Calculations on tetragonal CuBiTl2Cl6 (space group No. 107) with r2SCAN+rVV10 yield a me* (∥ ab) of 0.39 mₑ and a me* along c of 0.40 mₑ.

Calculations on cubic AlIrNbLi (space group No. 216) with HSE yield a theoretical smallest direct gap of 1.53 eV, a theoretical Eg (with SOC) of 0.65 eV and a theoretical direct band gap with SOC of 1.42 eV.